DFT results

K₂MgPd₂ (P4/nmm, tetragonal)
functional: r2SCAN meta-GGA
share of sunlight that a flat surface absorbs: 37 %
plasmonic quality −ε1/ε2 at 633 nm: 0.86
reflectance at 633 nm: 56 %
transmittance of daylight through a film 10 nm thick: 63 %
contrast of the reflectance between polarisations at 633 nm: 5 points
ratio of the second-greatest to the greatest of the three principal plasma energies: 1